First-principles data

formula & space group & system & functional & remark & E_f [eV] \\
\hline
Mg3YCu8 & P1 & neutral V_Cu (site 3 of 4), supercell size: 36 atoms, reference: pure elements & HSE06 & doubtful: it includes the strain energy of another functional's geometry & 1.03 \\
Hg3Zn2SeTe4 & Imm2 & neutral Se_Te (site 4 of 4), supercell size: 30 atoms, reference: pure elements & HSE06 & doubtful: it includes the strain energy of another functional's geometry & -0.22 \\
Ba3NiSb2O9 & P-3m1 & neutral Cu_i, supercell size: 30 atoms, reference: pure elements & r2SCAN & - & 3.46 \\
TaMo3Se6Te2 & Cm & neutral V_Se (site 3 of 6), supercell size: 24 atoms, reference: pure elements & HSE06 & doubtful: it includes the strain energy of another functional's geometry & 2.81 \\
Mg2ScSbO6 & R3 & neutral Sb-on-Mg antisite (site 2 of 2), 40-atom cell, from the pure elements & SevenNet-0 (machine-learned potential) & - & 5.73 \\
In7GaP7Sb & Cm & neutral In_P (site 1 of 7), supercell size: 32 atoms, reference: pure elements & PET-OMat-S+D3(BJ) (machine-learned potential) & - & 2.21 \\
Au2Al & I41/amd & neutral Au-on-Al antisite, 30-atom cell, Au-rich & MS-B86bl & doubtful: it includes the strain energy of another functional's geometry & 0.09 \\
Mg6ZnAl & C2/m & neutral V_Mg (next to 2 Al, 8 Mg and 2 Zn), supercell size: 32 atoms, reference: pure elements & PBEsol & doubtful & 0.79 \\
Ti3VGeSi7 & P2 & neutral Ti vacancy (next to 2 Ge, 8 Si and 4 Ti), 36-atom cell, from the pure elements & PBEsol & - & 3.94 \\
AgZn4In & F-43m & neutral V_In, supercell size: 24 atoms, reference: pure elements & r2SCAN & doubtful & -0.09 \\
Sr4SnO6 & R-3c & neutral Sr_i, supercell size: 44 atoms, reference: pure elements & r2SCAN+rVV10 & doubtful: it includes the strain energy of another functional's geometry & 3.78 \\
Hf4Se5Te3 & Pm & neutral Te_i, supercell size: 24 atoms, reference: pure elements & HSE06+D3(BJ) & doubtful: it includes the strain energy of another functional's geometry & 2.04 \\